First-principles data

Q: What does SCAN give for TiWCAs in P-6m2?
A: The average DOS within approximately ±0.2 eV of the Fermi level is 0.367 states/eV per atom.

Q: What does DFT-LDA give for CrCa₂O₄ in I4/mmm, #139?
A: The average DOS within approximately ±0.2 eV of the Fermi level is 0.321 states/eV per atom, the spin polarization near E_F is 84.30 % and the maximum site-projected spin moment is 1.477 μ_B.

Q: What does HSE06 hybrid DFT give for Cu₃Ti in P6₃/mmc, #194?
A: The average DOS within approximately ±0.2 eV of the Fermi level is 0.654 states/eV per atom.

Task: estimate the optB88-vdW result for HfInSeS in R3m.
Answer: average DOS within approximately ±0.2 eV of the Fermi level 0.457 states/eV per atom and Fermi velocity averaged over the Fermi surface 4.901 10⁵ m/s

Q: What does r2SCAN meta-GGA give for Cu₄ZnZr in F-43m, #216 (constrained to the ZrAuCu₄ lattice)?
A: The average DOS within approximately ±0.2 eV of the Fermi level is 0.247 states/eV per atom.

Q: What does optB88-vdW give for Li₂AuZr in Pmm2, #25?
A: The average DOS within approximately ±0.2 eV of the Fermi level is 0.627 states/eV per atom and the Fermi velocity averaged over the Fermi surface is 3.606 10⁵ m/s.

Task: estimate the r2SCAN meta-GGA result for Nb₄C₃ in I4/mmm, #139.
Answer: average DOS within approximately ±0.2 eV of the Fermi level 0.388 states/eV per atom

Task: estimate the BEEF-vdW result for TiSeTe in P6₃mc, #186.
Answer: average DOS within approximately ±0.2 eV of the Fermi level 0.464 states/eV per atom

Q: What does HSE06 hybrid DFT give for TiNbAl in P63/mmc (+2.4% shear strain between [11-20] and [1-100])?
A: The average DOS within approximately ±0.2 eV of the Fermi level is 0.290 states/eV per atom, the energy relative to the unstrained structure is 2.780 meV atom⁻¹ and the shear stress is 2.272 GPa.

Q: What does DFT-LDA give for InAg₂ in Pmmn, #59?
A: The average DOS within approximately ±0.2 eV of the Fermi level is 0.247 states/eV per atom.

Task: estimate the vdW-DF-cx result for Mo₂ZrC in Cmmm, #65.
Answer: average DOS within approximately ±0.2 eV of the Fermi level 0.855 states/eV per atom and Fermi velocity averaged over the Fermi surface 3.253 10⁵ m/s

Q: What does PBEsol+SOC give for NiAs-type NbS (starting from the NiAs-type structure)?
A: The average DOS within approximately ±0.2 eV of the Fermi level is 0.652 states/eV per atom and the Fermi velocity averaged over the Fermi surface is 5.191 10⁵ m/s.

Task: estimate the BLYP result for InGa₃BBi₅ in R3m, #160.
Answer: average DOS within approximately ±0.2 eV of the Fermi level 0.218 states/eV per atom

Task: estimate the r2SCAN meta-GGA result for Pd2CuSn4 in R-3m (+1.6% biaxial strain in the (10-10) plane).
Answer: average DOS within approximately ±0.2 eV of the Fermi level 0.360 states/eV per atom, energy relative to the unstrained structure 3.645 meV atom⁻¹ and mean in-plane stress (negative in compression) 1.774 GPa

Task: estimate the r2SCAN meta-GGA result for ZrHfSi₂As₂ in P4mm, #99 (remark: doubtful).
Answer: average DOS within approximately ±0.2 eV of the Fermi level 0.309 states/eV per atom

Task: estimate the OFR2 result for Cu₄Pd in I4/m, #87 (under uniaxial strain of +1.5% in the [001] direction).
Answer: average DOS within approximately ±0.2 eV of the Fermi level 0.322 states/eV per atom, energy relative to the unstrained structure 0.742 meV atom⁻¹ and applied uniaxial stress (σ > 0 for tension) 1.180 GPa